First-principles data

crystal; system; theory; result
Cl/Si(100)-(2×1) (two Cl per dimer, one on each atom); recoil ejection of Cl from the surface, kick 50° from the outward normal at a random open azimuth to the Cl atom, which has 1 Cl-Si bond to the surface and is outermost, 1.18 nm² cell at 0 K, one trajectory after a recoil of 5.899 eV; r2SCAN molecular dynamics; "vertical rise Δz of Cl at 16.68 fs 0.54 Å; vertical rise Δz of Cl at 39.2 fs 1.03 Å; vertical rise Δz of Cl at 68.08 fs 1.51 Å; vertical rise Δz of Cl at 99.98 fs 2.04 Å; vertical rise Δz of Cl at 129.4 fs 2.51 Å; vertical rise Δz of Cl at 162.96 fs 3.05 Å"
(2×1)-reconstructed Si0.5Ge0.5(100) surface with one H bonded to each dimer atom and 4.9 HCl per nm² added afterward; recoil ejection of Cl from the surface, kick along the outward normal to the Cl atom, which has 1 Cl-Si bond to the surface and is outermost, 1.22 nm² cell at 0 K, one trajectory after a recoil of 4.294 eV; r2SCAN molecular dynamics; "vertical rise Δz of Cl at 10.64 fs 0.50 Å; vertical rise Δz of Cl at 23.37 fs 1.02 Å; vertical rise Δz of Cl at 38.77 fs 1.51 Å; vertical rise Δz of Cl at 80.57 fs 2.01 Å; vertical rise Δz of Cl at 131.17 fs 2.50 Å"